Simulation summary

crystal, symmetry, system, method, remark, result
Cu2O, Pn-3m, +2.25% shear strain between [001] and [110], GGA-PBE, -, E(ε) − E(0) 0.166 meV atom⁻¹; shear stress τ 0.166 GPa
monoclinic NiCo2RuSi8, C2/m, +2% (100) biaxial strain, GFN1-xTB (tight binding), -, E(ε) − E(0) 5.957 meV atom⁻¹; direction-averaged in-plane stress σip (positive for tension) 3.130 GPa
trigonal Zr3CN2, P-3m1, -, GGA-PBE, -, "mean density of states in a window of roughly ±0.2 eV centred on EF 0.306 states/eV per atom; isotropically averaged Drude plasma energy 6.985 eV; ab-plane unscreened plasma frequency 7.036 eV; Drude plasma energy ħω_p along the c axis 6.883 eV; bulk resistivity × MFP, directional mean 8.924 10⁻¹⁶ Ω m²; product of resistivity and electron mean free path in the ab plane 8.843 10⁻¹⁶ Ω m²"
trigonal SnGeO4, P-3m1, "ε_biax = +2% in the (0001) plane, all other strains zero", rVV10, -, average nearest-neighbour interatomic distance 2.080 Å; minimum first-shell distance around Sn 2.115 Å; distance from tin to the furthest atom in its first coordination sphere 2.115 Å
orthorhombic CdHgTe2, Ima2, -, r2SCAN+rVV10, doubtful: it includes the strain energy of another functional's geometry, formation enthalpy -0.3 eV/atom
tetragonal zirconium titanate (ZrTiO4), I-4m2, -1% (001) biaxial strain, LDA, doubtful, reciprocal of the direction-averaged inverse hole effective mass 2.866 m_e
TaMoO4, -, "sheet, -0.75% biaxial strain in its plane", GGA-PBEsol, -, vacuum work function 7.3 eV
orthorhombic GaBiTe2H2, Pmm2, -, GGA-PBEsol, -, mass per unit volume 7.088 g/cm^3; average nearest-neighbour interatomic distance 2.219 Å; lattice parameter c 8.004 Å; mean distance between the bismuth site and the 2 closest atoms 2.005 Å
monoclinic SiGe, Cm, +1% (001) biaxial strain, Tersoff (force field), -, E(ε) − E(0) 2.499 meV atom⁻¹; direction-averaged in-plane stress σip (positive for tension) 1.849 GPa
Th2SbN2, I4/mmm, "-3% biaxial strain in the (001) plane, other dimensions held", GGA-PBEsol, without LO-TO splitting, highest phonon wavenumber at q = 0 (without LO–TO splitting) 599 cm-1
tetragonal BST50 (BaSrTi2O6), P4mm, -1.6% (001) biaxial strain, r²SCAN, -, E(ε) − E(0) 6.543 meV atom⁻¹; direction-averaged in-plane stress σip (positive for tension) -5.236 GPa
FeCoNi2B4, Cm, -, MACE-MPA-0 (machine-learned potential), -, B0 241 GPa